DFT results

| crystal | space group | method | result | lab value |
|---|---|---|---|---|
| ZrTiMoIr | F-43m, cubic | r2SCAN | stiffness coefficient c11 354 GPa; stiffness coefficient c12 124 GPa; stiffness coefficient c44 68.6 GPa | - |
| CrF3 | R-3c, rhombohedral | r2SCAN+U shifted to the HSE06 gap | long-wavelength refractive index 1.60; optical permittivity ε_opt 2.55; index of refraction at 589 nm 1.61; Δn(λ → ∞) 0.013; Δn at 589 nm 0.014; Abbe no. 53 | refractive index 1.568 (at 589 nm, middle principal value) |
| Ba2CuAu3As4 | P-4m2, tetragonal | r2SCAN | wavelength at the reflectance minimum 700 nm; reflectance at the dip 37 % | - |
| SrGd2O4 | Fd-3m, cubic | HSE06 | calculated Eg 4.88 eV | - |